## CuPt-ordered In₂PAs(112̄0) surface in R3m, 8.4 Å thin film
HSE results
ionization potential (IP): 5.43 eV

## GaAlNP(112̄0) surface in P3m1, 7.0 Å thin film
DFT-LDA results
ionization potential (IP): 5.53 eV